[PBEsol] NaCuZrS3 [Cmcm], Co substituting for Cu, 1 in 6: substitution energy E_sub = 0.45 eV
[PET-OMat-S (machine-learned potential)] cubic Al12 V1 [Im-3, No. 204], Hg incorporated on the Al sublattice, 1 of 24 replaced: substitution energy E_sub = 0.79 eV
[optPBE-vdW] tetragonal Nb2 Pt1 Si2 [P4/mbm, No. 127], Co incorporated on the Pt sublattice, 1 of 6 replaced (remark: doubtful: it includes the strain energy of another functional's geometry): substitution energy E_sub = 0.51 eV
[PBEsol] monoclinic Bi2 Ni1 O8 Pt1 [P2/m, No. 10], Sn incorporated on the Bi sublattice, 1 of 4 replaced: substitution energy E_sub = -1.89 eV